Calculated properties

Task: estimate the SevenNet-0 (machine-learned potential) result for tetragonal RuNi [P4/nmm].
Answer: atomic volume 12.2 A^3/atom

Q: What does LDA give for orthorhombic ZrNi5 [Cmmm] (+1.6% [010] uniaxial strain)?
A: The atomic volume is 11.6 A^3/atom.

Task: estimate the PBEsol result for cubic Ru2CuAl [Fm-3m].
Answer: atomic volume 12.8 A^3/atom

Q: What does PET-OMat-S (machine-learned potential) give for Be2Ge2PBi3 [C2]?
A: The atomic volume is 25.8 A^3/atom.